At the r2SCAN level, a Ga atom (bonded to 4 O; 2.64 Å from the defect) at an O vacancy (charge +2; the missing O was bonded to 1 In, 1 Ga and 2 Zn; nearest metals Zn at 2.1 Å, In at 2.2 Å, Zn at 2.3 Å, Ga at 2.6 Å and Ga at 3.6 Å) in amorphous InGaZnO4 cooled from the melt at 3 K/ps (remark: not checked against measurements; a learned potential made the glass; includes a lasting rearrangement of the glass; without the cell's charged background, about 0.2 eV higher per unit of positive charge; with the core hole its sign may differ) shows a Ga 1s XPS binding energy shift (initial-state approximation) referenced to the mean of all Ga sites in the defect-free film of 0.88 eV and an initial-state gallium 1s core-electron binding energy minus that of the same atom without the defect of 0.23 eV.